| formula | space group | theory | calculated band gap [eV] |
|---|---|---|---|
| C4Te6 | P21/c | CAM-B3LYP | 3.5 |